Relaxed structures from a DFT study of Mo on Al's site in AlN (P63mc)

They can include metastable forms and reference structures, such as a clean host or a free molecule. Learned potentials proposed many of the starting structures, and made any amorphous part.

A periodic cell (Al79MoN80, charge +2, net moment 1 μB), relaxed in HSE06:
160
Lattice="-12.4285 0 0 6.2142 -5.3817 9.9579 -1.5536 13.4542 0" pbc="T T T"
Al -6.196 1.802 0.002
Al -3.117 1.804 0.001
Al -12.481 1.851 0.01
Al -9.248 1.852 0.023
Al -10.869 4.496 0.002
Al -7.755 4.499 0.007
Al -4.66 4.485 0.009
Al -1.559 4.496 0.001
Al -12.425 7.16 0
Al -9.313 7.168 0.004
Al -6.213 7.174 0.011
Al -3.117 7.159 0.007
Al -10.859 9.805 0.01
Al -1.569 9.77 0.023
Al -7.76 9.86 0.005
Al -4.671 9.856 0.007
Al -9.258 12.579 0.015
Al -6.218 12.558 0
Al -3.189 12.583 0.014
N -10.884 -0.896 1.836
N -7.771 -0.895 1.896
N -4.662 -0.896 1.897
N -1.558 -0.896 1.892
N -9.319 1.794 1.901
N -6.214 1.792 1.899
N -3.104 1.792 1.896
N 0 1.796 1.887
N -10.874 4.483 1.899
N -7.766 4.486 1.909
N -4.659 4.484 1.91
N -1.552 4.484 1.898
N -9.319 7.175 1.907
N -6.214 7.175 1.917
N -3.108 7.173 1.908
N 0.001 7.177 1.898
N -10.876 9.867 1.892
N -7.767 9.867 1.907
N -4.662 9.866 1.908
N -1.554 9.863 1.9
Al -10.881 0.948 2.505
Al -7.759 0.902 2.502
Al -4.659 0.899 2.492
Al -1.56 0.903 2.498
Al -9.32 3.6 2.498
Al -6.212 3.586 2.492
Al -3.104 3.588 2.49
Al -0.001 3.601 2.495
Al -10.875 6.278 2.49
Al -7.766 6.278 2.5
Al -4.661 6.275 2.499
Al -1.552 6.276 2.49
Al -9.315 8.964 2.493
Al -6.215 8.968 2.499
Al -3.117 8.96 2.498
Al 0.001 8.96 2.5
Al -10.841 11.638 2.499
Al -1.603 11.636 2.508
Al -7.761 11.66 2.495
Al -4.674 11.658 2.496
N -9.329 -1.788 4.377
N -6.217 -1.788 4.39
N -3.103 -1.788 4.39
N 0.006 -1.789 4.379
N -7.769 0.897 4.391
N -4.658 0.898 4.389
N -1.549 0.897 4.387
N 1.552 0.89 4.378
N -9.325 3.583 4.392
N -6.215 3.583 4.393
N -3.103 3.584 4.389
N 0.002 3.583 4.388
N -7.769 6.279 4.416
N -4.662 6.28 4.415
N -1.55 6.277 4.389
N 1.551 6.277 4.39
N -9.327 8.974 4.391
N -6.214 8.971 4.415
N -3.102 8.974 4.393
N 0.001 8.971 4.39
Al -7.769 -0.892 4.982
Al -4.659 -0.892 4.98
Al -1.553 -0.89 4.985
Al 1.553 -0.895 4.992
Al -9.32 1.791 4.983
Al -6.211 1.789 4.98
Al -3.105 1.792 4.98
Al -0.002 1.795 4.986
Al -7.77 4.47 4.97
Al -4.657 4.47 4.968
Al -1.551 4.482 4.978
Al 1.551 4.482 4.98
Al -9.335 7.179 4.968
Al -6.215 7.176 4.972
Al -3.094 7.178 4.968
Al -0.001 7.174 4.977
Al -7.778 9.877 4.969
Al -4.65 9.877 4.971
Al -1.548 9.867 4.983
Al 1.548 9.869 4.982
N -6.222 -3.579 6.878
N -3.096 -3.579 6.879
N 0.004 -3.582 6.879
N 3.106 -3.583 6.879
N -7.772 -0.896 6.878
N -4.658 -0.897 6.879
N -1.546 -0.895 6.879
N 1.554 -0.897 6.881
N -6.214 1.789 6.881
N -3.102 1.789 6.879
N 0.004 1.792 6.88
N 3.103 1.788 6.879
N -7.772 4.472 6.883
N -4.658 4.472 6.876
N -1.551 4.483 6.879
N 1.553 4.483 6.881
N -9.332 7.18 6.881
N -6.219 7.177 6.939
N -3.096 7.182 6.875
N 0 7.179 6.877
Al -7.802 6.258 7.374
Al -4.628 6.259 7.383
Al -6.213 9.01 7.378
Al -6.216 -1.777 7.459
Al -3.099 -1.778 7.464
Al 0.003 -1.79 7.475
Al 3.105 -1.789 7.472
Al -7.771 0.897 7.467
Al -4.656 0.898 7.467
Al -1.548 0.898 7.471
Al 1.551 0.895 7.476
Al -6.212 3.575 7.459
Al -3.096 3.577 7.461
Al 0 3.583 7.47
Al 3.094 3.574 7.465
Al -1.544 6.273 7.459
Al 1.54 6.272 7.459
Al -3.095 8.976 7.461
Al 0.001 8.971 7.465
Al 3.098 8.977 7.456
N -4.63 6.275 9.334
N -1.546 -4.484 9.367
N 1.559 -4.488 9.366
N 4.669 -4.487 9.363
N -4.628 -4.437 9.355
N -6.211 -1.78 9.361
N -3.099 -1.778 9.367
N 0.002 -1.793 9.374
N 3.109 -1.792 9.371
N -4.655 0.901 9.369
N -1.548 0.901 9.372
N 1.549 0.893 9.375
N 4.659 0.902 9.369
N -6.211 3.588 9.366
N -3.1 3.585 9.366
N -0.001 3.584 9.373
N 3.095 3.575 9.369
N -7.807 6.235 9.374
N -1.549 6.272 9.364
N 1.544 6.269 9.364
Mo -6.25 7.185 9.845

A periodic cell (Al79MoN80, charge +1, net moment 2 μB), relaxed in HSE06:
160
Lattice="-12.4285 0 0 6.2142 -5.3817 9.9579 -1.5536 13.4542 0" pbc="T T T"
Al -12.423 1.794 0
Al -9.318 1.798 0.003
Al -6.219 1.795 0.001
Al -10.871 4.482 0.001
Al -7.77 4.483 0.001
Al -9.321 7.174 0
Al -9.321 12.562 0
N -10.858 -0.878 1.897
N -7.768 -0.891 1.9
N -4.675 -0.879 1.894
N -1.552 -0.901 1.899
N -9.316 1.802 1.904
N -6.221 1.794 1.902
N -3.108 1.788 1.898
N 0.006 1.787 1.903
N -10.873 4.483 1.904
N -7.768 4.486 1.904
N -4.669 4.461 1.898
N -1.544 4.46 1.898
N -3.106 7.056 1.868
N -9.321 7.177 1.904
N -6.211 7.177 1.902
N -0.001 7.176 1.902
N -10.858 9.873 1.894
N -7.784 9.874 1.894
N -4.761 9.926 1.867
N -1.451 9.926 1.868
Mo -3.106 8.97 2.312
Al -10.862 0.91 2.496
Al -7.77 0.899 2.495
Al -4.669 0.909 2.49
Al -1.552 0.904 2.488
Al -9.319 3.59 2.497
Al -6.226 3.578 2.496
Al -3.107 3.577 2.489
Al 0.011 3.575 2.495
Al -4.699 6.226 2.503
Al -1.513 6.226 2.503
Al -10.867 6.271 2.493
Al -7.774 6.273 2.494
Al -9.321 8.97 2.491
Al -6.275 8.962 2.503
Al 0.062 8.961 2.504
Al -10.867 11.667 2.49
Al -7.774 11.668 2.489
Al -4.685 11.722 2.503
Al -1.528 11.722 2.503
N -9.321 -1.794 4.389
N -6.213 -1.793 4.388
N -3.109 -1.788 4.388
N 0.003 -1.788 4.388
N -7.77 0.899 4.398
N -4.661 0.899 4.389
N -1.553 0.896 4.387
N 1.558 0.9 4.398
N -9.32 3.59 4.402
N -6.218 3.589 4.398
N -3.107 3.587 4.388
N 0.004 3.588 4.397
N -7.767 6.278 4.396
N -4.662 6.275 4.388
N -1.551 6.275 4.388
N 1.553 6.277 4.396
N -9.321 8.971 4.389
N -6.218 8.97 4.388
N -3.107 8.97 4.369
N 0.005 8.97 4.389
Al -7.767 -0.897 4.979
Al -4.667 -0.891 4.984
Al -1.554 -0.892 4.984
Al 1.561 -0.894 4.984
Al -9.319 1.798 4.992
Al -6.214 1.792 4.98
Al -3.107 1.792 4.979
Al 0 1.791 4.979
Al -7.769 4.484 4.991
Al -4.66 4.478 4.982
Al -1.554 4.477 4.982
Al 1.556 4.483 4.99
Al -9.321 7.178 4.979
Al -6.215 7.175 4.983
Al -3.107 7.16 4.978
Al 0.002 7.175 4.983
Al -7.773 9.871 4.985
Al -4.674 9.876 4.979
Al -1.54 9.876 4.979
Al 1.56 9.87 4.985
N -6.212 -3.588 6.88
N -3.103 -3.588 6.871
N -0.003 -3.589 6.87
N 3.107 -3.588 6.881
N -7.766 -0.902 6.878
N -4.659 -0.898 6.88
N -1.554 -0.898 6.879
N 1.554 -0.901 6.879
N -6.21 1.791 6.879
N -3.106 1.793 6.878
N -0.003 1.791 6.878
N 3.108 1.798 6.907
N -7.771 4.484 6.905
N -4.657 4.487 6.878
N -1.555 4.487 6.878
N 1.558 4.483 6.904
N -9.32 7.18 6.877
N -6.21 7.178 6.877
N -3.106 7.179 6.871
N -0.003 7.179 6.877
Al -6.211 -1.795 7.47
Al -3.106 -1.793 7.47
Al -0.003 -1.795 7.468
Al 3.108 -1.795 7.47
Al -7.757 0.888 7.46
Al -4.657 0.894 7.47
Al -1.556 0.895 7.469
Al 1.544 0.889 7.461
Al -6.203 3.582 7.46
Al -3.106 3.585 7.465
Al -0.01 3.582 7.459
Al 3.108 3.588 7.488
Al -7.765 6.292 7.46
Al -4.659 6.28 7.467
Al -1.555 6.28 7.466
Al 1.553 6.292 7.459
Al -6.211 8.973 7.468
Al -3.107 8.971 7.47
Al -0.001 8.973 7.467
Al 3.109 8.974 7.47
N -4.655 -4.478 9.366
N -1.555 -4.484 9.366
N 1.55 -4.477 9.365
N 4.662 -4.481 9.37
N -6.209 -1.797 9.369
N -3.106 -1.794 9.368
N -0.005 -1.797 9.366
N 3.107 -1.793 9.37
N -4.658 0.894 9.371
N -1.555 0.895 9.371
N 1.541 0.886 9.362
N 4.674 0.885 9.362
N -6.199 3.582 9.36
N -3.107 3.584 9.364
N -0.014 3.582 9.359
N -7.763 6.297 9.36
N -4.659 6.28 9.366
N -1.555 6.281 9.366
N 1.55 6.297 9.359
N 3.108 3.588 9.462
Al 3.108 1.739 9.905
Al 1.507 4.513 9.904
Al 4.708 4.513 9.904
Al 3.106 -3.588 9.956
Al 1.547 -0.911 9.954
Al 4.668 -0.911 9.954
Al -6.206 1.789 9.953
Al -0.007 1.79 9.953
Al -4.649 4.487 9.951
Al -1.564 4.488 9.95
Al -6.203 7.189 9.953
Al -0.009 7.189 9.952
Al 3.108 7.184 9.952

A periodic cell (Al79MoN80, net moment 3 μB), relaxed in HSE06:
160
Lattice="-12.4285 0 0 6.2142 -5.3817 9.9579 -1.5536 13.4542 0" pbc="T T T"
Al -9.285 1.843 0.012
Al -12.449 1.856 0.008
Al -7.749 4.501 0.006
Al -4.66 4.48 0.003
Al -1.564 4.499 0.001
Al -9.311 7.163 0.005
Al -6.21 7.177 0.005
Al -3.12 7.157 0.006
Al -10.87 9.828 0.003
Al -1.57 9.814 0.01
Al -7.769 9.863 0
Al -4.664 9.859 0.001
Al -3.154 12.544 0.003
Al -9.298 12.561 0.001
Al -6.22 12.557 0.002
N -10.888 -0.881 1.947
N -7.768 -0.897 1.899
N -4.662 -0.896 1.901
N -1.559 -0.899 1.898
N -9.312 1.808 1.907
N -6.212 1.791 1.897
N -3.105 1.792 1.897
N -0.003 1.806 1.902
N -10.874 4.485 1.899
N -7.76 4.492 1.91
N -4.659 4.484 1.907
N -1.555 4.486 1.9
N -9.316 7.17 1.909
N -6.212 7.176 1.909
N -3.113 7.166 1.91
N 0 7.173 1.899
N -10.875 9.861 1.901
N -7.766 9.865 1.906
N -4.664 9.865 1.906
N -1.558 9.853 1.907
Al -10.871 0.917 2.493
Al -7.767 0.897 2.489
Al -4.659 0.897 2.489
Al -1.55 0.897 2.488
Al -9.318 3.598 2.492
Al -6.212 3.583 2.488
Al -3.104 3.585 2.488
Al 0 3.597 2.494
Al -10.875 6.277 2.488
Al -7.761 6.282 2.504
Al -4.666 6.276 2.503
Al -1.553 6.277 2.49
Al -9.321 8.968 2.488
Al -6.215 8.967 2.499
Al -3.111 8.964 2.49
Al 0 8.967 2.491
Al -10.878 11.66 2.482
Al -7.769 11.661 2.488
Al -4.665 11.66 2.49
Al -1.562 11.65 2.488
N -9.321 -1.795 4.386
N -6.214 -1.79 4.387
N -3.107 -1.79 4.387
N -0.004 -1.796 4.39
N -7.768 0.897 4.388
N -4.658 0.897 4.388
N -1.55 0.898 4.387
N 1.553 0.905 4.393
N -9.324 3.59 4.388
N -6.213 3.58 4.383
N -3.103 3.584 4.386
N 0 3.591 4.393
N -7.761 6.282 4.414
N -4.669 6.28 4.414
N -1.552 6.276 4.387
N 1.552 6.277 4.387
N -9.323 8.97 4.386
N -6.214 8.965 4.411
N -3.106 8.969 4.386
N 0.001 8.968 4.39
Al -7.771 -0.896 4.975
Al -4.659 -0.896 4.979
Al -1.551 -0.895 4.978
Al 1.552 -0.895 4.97
Al -9.321 1.795 4.978
Al -6.213 1.788 4.978
Al -3.104 1.791 4.978
Al 0 1.797 4.981
Al -7.766 4.473 4.971
Al -4.66 4.47 4.97
Al -1.554 4.484 4.981
Al 1.554 4.485 4.982
Al -9.329 7.179 4.973
Al -6.215 7.178 5.017
Al -3.099 7.178 4.971
Al 0 7.175 4.977
Al -7.775 9.873 4.972
Al -4.651 9.873 4.971
Al -1.552 9.866 4.977
Al 1.553 9.868 4.977
N -6.227 -3.574 6.865
N -3.087 -3.573 6.862
N 0.006 -3.587 6.877
N 3.109 -3.588 6.879
N -7.772 -0.894 6.874
N -4.657 -0.899 6.88
N -1.545 -0.892 6.876
N 1.555 -0.898 6.874
N -6.213 1.783 6.877
N -3.103 1.787 6.877
N 0.002 1.795 6.88
N 3.105 1.788 6.877
N -7.769 4.459 6.861
N -4.659 4.46 6.86
N -1.555 4.483 6.882
N 1.555 4.483 6.882
N -9.336 7.179 6.867
N -3.092 7.181 6.862
N -0.001 7.176 6.874
N -6.217 7.181 6.98
Al -7.816 6.24 7.445
Al -4.615 6.246 7.434
Al -6.209 9.038 7.445
Al -6.219 -1.781 7.465
Al -3.095 -1.782 7.472
Al 0.004 -1.793 7.466
Al 3.106 -1.793 7.465
Al -7.771 0.896 7.467
Al -4.657 0.895 7.469
Al -1.548 0.898 7.471
Al 1.552 0.893 7.467
Al -6.214 3.576 7.463
Al -3.103 3.576 7.473
Al 0 3.587 7.473
Al 3.103 3.575 7.475
Al -1.548 6.278 7.47
Al 1.545 6.276 7.468
Al -3.101 8.972 7.463
Al 0.002 8.968 7.465
Al 3.109 8.969 7.465
N -4.644 -4.26 9.325
N -4.517 6.179 9.306
N 4.5 6.152 9.32
N -1.546 -4.479 9.363
N 1.559 -4.486 9.366
N 4.673 -4.489 9.371
N -6.23 -1.753 9.363
N -3.079 -1.753 9.371
N 0.006 -1.795 9.37
N 3.107 -1.795 9.368
N -4.656 0.898 9.369
N -1.541 0.902 9.371
N 1.547 0.885 9.37
N 4.653 0.901 9.369
N 3.085 3.549 9.374
N -6.217 3.569 9.361
N -3.095 3.56 9.372
N -0.001 3.585 9.372
N -1.539 6.276 9.368
N 1.525 6.272 9.366
Mo -6.22 7.198 9.812
Al 0.008 -3.587 9.954
Al 3.11 -3.589 9.955
Al -4.654 -0.893 9.954
Al -6.214 1.783 9.955

A periodic cell (Al79MoN80, charge -1, net moment 4 μB), relaxed in HSE06:
160
Lattice="-12.4285 0 0 6.2142 -5.3817 9.9579 -1.5536 13.4542 0" pbc="T T T"
Al -12.459 1.827 0.008
Al -9.314 1.796 0.008
Al -7.755 4.489 0.006
Al -4.665 4.484 0.002
Al -1.57 4.499 0.003
Al -9.31 7.148 0.008
Al -6.211 7.18 0.002
Al -3.12 7.166 0.005
Al -10.861 9.819 0.004
Al -9.327 12.56 0.007
Al -6.217 12.563 0.007
Al -3.113 12.558 0.001
N -7.757 -0.9 1.914
N -4.659 -0.892 1.908
N -1.559 -0.895 1.908
N -9.316 1.807 1.916
N -6.215 1.791 1.9
N -3.108 1.794 1.902
N -0.007 1.808 1.914
N -10.877 4.484 1.903
N -7.761 4.489 1.91
N -4.661 4.484 1.906
N -1.559 4.489 1.905
N -9.315 7.163 1.911
N -6.211 7.176 1.905
N -3.113 7.168 1.909
N -0.001 7.172 1.901
N -10.869 9.853 1.908
N -7.764 9.864 1.906
N -4.662 9.867 1.906
N -1.556 9.858 1.905
N -10.87 -0.894 2.056
Al -10.874 0.908 2.503
Al -7.774 0.893 2.491
Al -4.661 0.897 2.492
Al -1.55 0.895 2.492
Al -9.321 3.594 2.491
Al -6.214 3.581 2.487
Al -3.106 3.586 2.49
Al -0.003 3.594 2.496
Al -10.877 6.275 2.489
Al -7.759 6.279 2.502
Al -4.665 6.277 2.5
Al -1.554 6.279 2.491
Al -9.319 8.963 2.486
Al -6.212 8.968 2.494
Al -3.107 8.969 2.484
Al 0 8.971 2.489
Al -10.866 11.655 2.501
Al -7.764 11.662 2.489
Al -4.66 11.665 2.488
Al -1.558 11.657 2.496
N -9.308 -1.803 4.409
N -6.21 -1.789 4.388
N -3.109 -1.789 4.387
N -0.012 -1.8 4.405
N -7.769 0.898 4.394
N -4.66 0.896 4.394
N -1.553 0.898 4.396
N 1.552 0.916 4.412
N -9.323 3.595 4.39
N -6.214 3.579 4.381
N -3.102 3.584 4.387
N -0.002 3.596 4.399
N -7.758 6.282 4.407
N -4.666 6.277 4.406
N -1.552 6.277 4.387
N 1.551 6.277 4.387
N -9.323 8.967 4.381
N -6.213 8.964 4.402
N -3.106 8.968 4.381
N 0 8.967 4.391
Al -7.765 -0.897 4.983
Al -4.659 -0.9 4.984
Al -1.555 -0.897 4.984
Al 1.554 -0.896 4.958
Al -9.321 1.8 4.985
Al -6.215 1.789 4.982
Al -3.106 1.791 4.983
Al -0.002 1.8 4.987
Al -7.765 4.477 4.974
Al -4.661 4.47 4.969
Al -1.556 4.487 4.987
Al 1.555 4.488 4.987
Al -9.326 7.178 4.972
Al -6.211 7.178 5.018
Al -3.101 7.179 4.971
Al 0 7.175 4.982
Al -7.777 9.872 4.966
Al -4.652 9.872 4.968
Al -1.554 9.865 4.98
Al 1.554 9.863 4.982
N -6.238 -3.572 6.849
N -3.089 -3.575 6.854
N 0.004 -3.588 6.877
N 3.102 -3.588 6.88
N -7.772 -0.892 6.881
N -4.66 -0.904 6.886
N -1.551 -0.894 6.882
N 1.552 -0.895 6.872
N -6.213 1.783 6.88
N -3.105 1.784 6.881
N -0.002 1.8 6.888
N 3.107 1.795 6.883
N -7.765 4.463 6.858
N -4.658 4.452 6.851
N -1.557 4.486 6.888
N 1.556 4.488 6.887
N -9.335 7.185 6.857
N -3.091 7.181 6.856
N 0 7.175 6.878
N -6.207 7.18 6.957
Al -4.613 6.239 7.448
Al -6.221 9.034 7.443
Al -6.223 -1.791 7.478
Al -3.1 -1.794 7.483
Al 0.003 -1.794 7.464
Al 3.103 -1.792 7.463
Al -7.771 0.898 7.473
Al -4.659 0.89 7.475
Al -1.55 0.895 7.475
Al 1.552 0.896 7.465
Al -6.213 3.58 7.467
Al -3.107 3.576 7.482
Al 0 3.593 7.479
Al 3.109 3.586 7.482
Al -7.807 6.253 7.463
Al -1.552 6.283 7.485
Al 1.554 6.285 7.482
Al -3.106 8.969 7.463
Al -0.001 8.968 7.47
Al 3.104 8.971 7.466
N -4.688 -4.202 9.281
N -4.447 6.113 9.285
N 4.467 6.158 9.294
N -1.538 -4.475 9.356
N 1.552 -4.479 9.37
N 4.643 -4.474 9.363
N -6.248 -1.752 9.374
N -3.081 -1.767 9.379
N 0.006 -1.794 9.369
N 3.098 -1.789 9.369
N -4.659 0.887 9.374
N -1.538 0.892 9.374
N 1.547 0.889 9.369
N 4.649 0.902 9.373
N -3.084 3.535 9.378
N -6.216 3.563 9.363
N 0.001 3.59 9.376
N 3.088 3.554 9.378
N -1.531 6.286 9.379
N 1.527 6.288 9.377
Mo -6.145 7.233 9.898
Al 0.001 -3.588 9.954
Al 3.101 -3.585 9.956
Al -4.662 -0.911 9.955
Al -6.216 1.782 9.957
Al -1.559 4.489 9.957
Al 1.557 4.493 9.957
Al 4.653 4.467 9.957
